hexafluoroacetylacetone (enol) adsorbed on aminated monoclinic HfO2(001), with 3.8 bridging NH2 and 3.8 bridging OH per nm², coverage 0.95 per nm², intact by r²SCAN+rVV10 (remark: not checked against measurements; the surface is metastable, as it has a lower form; at best metastable, as a reacted form is lower in r2SCAN+rVV10; a bond of the surface opens) → adsorption energy (negative if bound) -1.15 eV
CH3F/Ir(100) adsorption system by RPBE//rev-vdW-DF2 (remark: the same calculation in rev-vdW-DF2 missed its lab check) → adsorption energy (negative if bound) 0.13 eV, formation energy (against CH4(g), HF(g) and H2(g)) 1.34 eV
BH3 adsorbed on Mo(321) precovered with 6.3 I per nm², 1.11 nm² cell by r²SCAN+rVV10//rev-vdW-DF2 (remark: the same calculation in rev-vdW-DF2 missed its lab check on clean surfaces) → adsorption energy (negative if bound) -2.45 eV, change in adsorption energy from the clean surface (positive if weaker) 0.67 eV
HNMe2-adsorbed clean Cu(110) slab, undissociated, 0.93 molecules/nm² by r²SCAN+rVV10 (remark: this method missed its lab check) → adsorption energy (negative if bound) -1.30 eV